When the Li3BP2O8 (101) surface (space group P-1) is calculated with r²SCAN, the E_vac − E_VBM is 6.85 eV.